DFT results

Q: What does r2SCAN give for an N vacancy with added F near the Si2N2O/Si(001) interface (0.2 Å into the Si from interface 1) (remark: one site in one model; not checked against measurements)?
A: The F binding energy, E_F at the center of the Si band gap, reference interstitial F 3.3 Å into amorphous Si2N2O, positive when bound is 1.86 eV and the binding energy of F relative to an interstitial F 3.3 Å into the amorphous Si2N2O, E_F at the conduction-band minimum of Si (positive = bound) is 1.25 eV.